Computed values

compound; case; method; d(Ta–Cl) for the bond broken by the reaction [Å]; tantalum-chlorine bond order from Mayer analysis for the bond that the reaction breaks; d(Al–C) for the bond broken by the reaction [Å]; aluminum-carbon bond order from Mayer analysis for the bond that the reaction breaks; tantalum–carbon distance for the bond that the reaction forms [Å]; bond order (Mayer) of the Ta–C bond formed on going from reactants to products
Ta(CH3)3Cl2···Al(CH3)2Cl product complex formed by gas-phase ligand exchange between Ta(CH3)2Cl3 and Al(CH3)3; multiplicity: singlet; ωB97X-D3(BJ); 2.62; 0.48; 3.77; 0.00; 2.17; 1.13